## amorphous InGaZnO4 (cooled at 3 K/ps), O atom (bonded to 1 In, 1 Ga and 2 Zn; 2.13 Å from the defect) at interstitial H (charge -1; as a hydroxyl; nearest metals Ga at 2.4 Å, Ga at 2.4 Å, Zn at 2.6 Å, Ga at 3.2 Å and Ga at 3.3 Å)
LAK on r²SCAN geometries results
remark: such values missed their lab check; a learned potential made the glass; it may ionize in a larger cell; metals trap two of the electrons, and in HSE06 such forms are almost never as stable as charge +1
NQCC C_Q for ¹⁷O: 2.15 MHz